DFT results

At the SevenNet-l3i5 (machine-learned potential) level, ordered Ga0.5Sc0.5N in P4/mmm, no. 123 shows an average volume per atom of 10.8 Å3/atom.

At the r²SCAN level, KLaNb2O6 in P4/mmm, no. 123 shows an average volume per atom of 13.1 Å3/atom.